At the PBE0 level, ScGaAl₂O₆ (P3̄m1) shows a calculated minimum vertical band gap of 5.896 eV.
According to M06-SX, BaNiCl6 (R-3m) (at 1 GPa) has a calculated minimum vertical band gap of 1.451 eV and a median of the optical transition energies of 3.645 eV.
According to hybrid DFT (HSE06), InNbO4 (P2/c) has a calculated minimum vertical band gap of 5.037 eV and a harmonic mean of the directional hole effective masses of 1.852 m₀.
At the PBE0-1/3+SOC level, C2HBr5 (Pnma) (at 1.5 GPa) shows a calculated minimum vertical band gap of 5.460 eV.